Compound & Case & Method & Remark & Polar displacement of the metals along the metal-oxygen chain axis [Å] \\
\hline
2D NbOBr$_{2}$ (monolayer, NbOI$_{2}$ prototype) & ε$_{xx}$ = ε$_{yy}$ = +1%, geometry optimized from a polar structure & PBEsol & the same calculation in r2SCAN+rVV10 missed its lab check & 0.137 \\